Simulation summary

Crystal, Symmetry, System, Method, Mean outward shift of the defect site's first shell of neighbours [Å], Largest shift of a host atom [Å]
SrMg2Pd, Cmcm, "neutral Sr vacancy, 32-atom cell", DFT (r2SCAN), -0.043, 0.164